DFT results

| formula | theory | remark | activation energy from the adsorbed reactant [eV] | TS energy vs. gas-phase reactant [eV] |
|---|---|---|---|---|
| dissociation of adsorbed CH3CCH into adsorbed CH3CC and H on Ru(0001) | rev-vdW-DF2 | this method missed its lab check | 0.64 | -2.47 |